First-principles data

With DD-PBE0 on HSE06 geometries, we obtain for Co$_{\mathrm{La}}$ in hexagonal lanthanum(III) oxide (P-3m1) (charge +3, spin 5/2, about Cs symmetry, nucleus: La with 7 O at 2.32 to 2.75 Å, 3.4 Å from the atom with the most spin, mean of 2 alike) (remark: hardly checked against measurements for such a metal; a lower, rearranged state exists; the isotropic part lacks core polarization) an isotropic ¹³⁹La hyperfine coupling a of 7.24 MHz and an axial ¹³⁹La hyperfine coupling b (A∥ = a + 2b) of 1.85 MHz.